First-principles data

| compound | case | theory | remark | mean static electronic polarizability [Å³] |
|---|---|---|---|---|
| gaseous WO2(OEt)2 | name: diethoxodioxotungsten | ωB97M-V without VV10//ωB97X-D3(BJ) | not checked against measurements | 15.4 |
| gaseous MoCl5(SMe2) | name: pentachloro(dimethyl sulfide)molybdenum | ωB97M-V without VV10//ωB97X-D3(BJ) | not checked against measurements | 25.8 |
| gaseous AsClBr2 | name: dibromochloroarsine | ωB97M-V without VV10//ωB97X-D3(BJ) | not checked against measurements | 13.5 |
| gaseous ReO3 | name: rhenium trioxide | ωB97M-V without VV10//ωB97X-D3(BJ) | not checked against measurements | 6.63 |
| gaseous TiCl(NH2) | name: amidochlorotitanium | ωB97M-V without VV10//ωB97X-D3(BJ) | not checked against measurements | 11.0 |
| gaseous WHF | name: fluorohydridotungsten | ωB97M-V without VV10//ωB97X-D3(BJ) | not checked against measurements | 7.49 |
| gaseous BaMe | name: methylbarium | ωB97M-V without VV10//ωB97X-D3(BJ) | not checked against measurements | 41.0 |
| gaseous W(OH)4 | name: tetrahydroxotungsten | ωB97M-V without VV10//ωB97X-D3(BJ) | not checked against measurements | 9.68 |